Within r²SCAN+rVV10, the neutral Se vacancy (VSe) in monoclinic Pb4 S3 Se1 [P2/m] (32-atom cell) is found to have a mean outward displacement of first-shell atoms from the defect site of -0.126 Å and a displacement d_max of the most displaced host atom of 0.159 Å.
The neutral Ga vacancy (VGa) (site 2 of 2) in tetragonal Ga2 Ge3 N8 Zn3 [P-4] (32-atom cell) was studied in r2SCAN, where its mean outward displacement of first-shell atoms from the defect site equals 0.174 Å and its displacement d_max of the most displaced host atom equals 0.178 Å.
Within r2SCAN, the neutral Pd vacancy (VPd) (site 1 of 3) in tetragonal As3 Ca2 Cu1 Pd4 [P-4m2] (30-atom cell) is found to have a mean outward displacement of first-shell atoms from the defect site of -0.088 Å and a displacement d_max of the most displaced host atom of 0.172 Å.
The neutral Cl vacancy (VCl) (4-fold site) in monoclinic Be1 Cl3 Rb1 [C2/m] (30-atom cell) was studied in HSE06, where its mean outward displacement of first-shell atoms from the defect site equals -0.134 Å and its displacement d_max of the most displaced host atom equals 0.198 Å.
A neutral Ag vacancy (next to 6 Ag, 5 Au and 1 Pt) in PtAu3Ag4 [P-1] (32-atom cell) was studied in r2SCAN, where its mean outward displacement of first-shell atoms from the defect site equals -0.038 Å and its displacement d_max of the most displaced host atom equals 0.090 Å.
Within r2SCAN, a neutral Ir antisite on the Co site (IrCo) in tetragonal Co1 Ir2 Rh9 [P4/mmm] (48-atom cell) (remark: not the ground state) is found to have a mean outward displacement of first-shell atoms from the defect site of 0.012 Å and a displacement d_max of the most displaced host atom of 0.025 Å.
Within PBEsol, the neutral O vacancy (VO) (4-fold site) in antarcticite (CaH12O6Cl2) (42-atom cell) is found to have a mean outward displacement of first-shell atoms from the defect site of -0.547 Å and a displacement d_max of the most displaced host atom of 0.554 Å.
Within r2SCAN, the neutral Zn vacancy (VZn) (next to 1 Co, 1 Mg and 12 Zn) in triclinic Co1 Mg1 Zn11 [P-1] (26-atom cell) (remark: doubtful: a label or description may not fit the structure that was computed) is found to have a mean outward displacement of first-shell atoms from the defect site of -0.145 Å.
The neutral Al vacancy (VAl) (site 1 of 2) in orthorhombic Al4 Ni1 Rh2 Ru1 [Amm2] (32-atom cell) was studied in r2SCAN, where its mean outward displacement of first-shell atoms from the defect site equals -0.004 Å and its displacement d_max of the most displaced host atom equals 0.048 Å.
Within r2SCAN, the neutral O vacancy (VO) (next to 1 Hf, 1 Nb and 1 Ti) in orthorhombic Hf1 Nb1 O8 Ti2 [C222] (36-atom cell) is found to have a mean outward displacement of first-shell atoms from the defect site of -0.055 Å and a displacement d_max of the most displaced host atom of 0.107 Å.
The neutral Ta vacancy (VTa) in tetragonal Nb5 Ta2 [I4/mmm] (35-atom cell) was studied in r2SCAN, where its mean outward displacement of first-shell atoms from the defect site equals -0.148 Å and its displacement d_max of the most displaced host atom equals 0.160 Å.
A neutral Co antisite on the Al site (CoAl) in tetragonal Al1 Co4 Mn3 [I4/mmm] (32-atom cell) was studied in r2SCAN, where its mean outward displacement of first-shell atoms from the defect site equals -0.058 Å and its displacement d_max of the most displaced host atom equals 0.058 Å.